Computed values

Calculations on the O/W(110) system after a total O$_2$ exposure of 2 L at T = 450 K with kinetic Monte Carlo on BEEF-vdW (VASP, hop ceiling: 10) yield an oxygen coverage of 0.31 ML.
Calculations on the O/Pt(111) system after a total O$_2$ exposure of 1000 L at T = 350 K with kinetic Monte Carlo on r2SCAN (our DFT code) yield an oxygen coverage of 0.23 ML.
Calculations on the O/Ru(0001) system after a total O$_2$ exposure of 30 L at T = 400 K with kinetic Monte Carlo on BEEF-vdW (VASP) yield an oxygen coverage of 0.72 ML.
With kinetic Monte Carlo on r2SCAN (VASP), we obtain for O* on Pt_ML/Ir(111) after O$_2$ exposure (10 L, T = 450 K) an oxygen coverage of 0.00 ML.
Calculations on oxygen on a monolayer of Rh on Ir(111), after 10 L of O2 at 450 K with kinetic Monte Carlo on PET-MAD (a learned potential) yield an oxygen coverage of 0.67 ML.
With kinetic Monte Carlo on r2SCAN (VASP), we obtain for oxygen on Rh(111), after 100 L of O2 at 250 K an oxygen coverage of 0.35 ML.
Calculations on the O/Zr(0001) system after a total O$_2$ exposure of 1 L at T = 450 K with kinetic Monte Carlo on the mean of r2SCAN and BEEF-vdW yield an oxygen coverage of 0.10 ML.
Calculations on O* on Pt_ML/Ru(0001) after O$_2$ exposure (10 L, T = 450 K) with kinetic Monte Carlo on the mean of r2SCAN and BEEF-vdW yield an oxygen coverage of 0.00 ML.